DFT results

With DFT (LDA), we obtain for CuMg4O5 (space group I4/mmm) (under biaxial strain of +2% in the (001) plane) a DOS near EF (about ±0.2 eV) of 0.303 states/eV per atom, an elastic strain energy of 7.021 meV/atom and a mean in-plane stress (negative in compression) of 5.819 GPa.